First-principles data

crystal	space group	system	method	remark	local p-channel spin population (PAW-sphere projection) [electrons]
InGaZnO4	P2/m	Li on Zn's site, Ga and Zn ordered in rows, charge +1, spin 1, about C1 symmetry, nucleus: O with 1 Li at 1.95 Å and 3 In at 2.14 to 2.16 Å, 2.83 Å from the atom with the most spin	HSE06 hybrid DFT	-	0.067
wurtzite AlN	P63mc	As on N's site, charge +3, spin 1/2, about C1 symmetry, nucleus: N with 4 Al at 1.83 to 1.92 Å, 3.19 Å from the atom with the most spin, mean of 2 alike	HSE06 hybrid DFT	-	0.056
α-alumina	-	Al-site Mg (Mg(Al)), charge 0, spin 1/2, about C1 symmetry, nucleus: O with 4 Al at 1.88 to 2.04 Å, 2.46 Å from the atom with the most spin	HSE06 hybrid DFT	-	0.156
monoclinic HfO2	P21/c	Y on Hf's site, charge 0, spin 1/2, about C1 symmetry, nucleus: O with 3 Hf at 2.04 to 2.16 Å, 2.74 Å from the atom with the most spin	HSE06 hybrid DFT	a lower, rearranged state exists	0.057